{"compound": "the reaction Ti(N(CH3)2)2Cl2* → Ti(N(CH3)2)2Cl* + Cl* on Si/Ti-terminated C54-TiSi2(131) (axes a < b < c)", "method": "RPBE//rev-vdW-DF2", "remark": "this method puts whole depositions too far uphill", "energy of reaction with all species adsorbed separately [eV]": -1.30}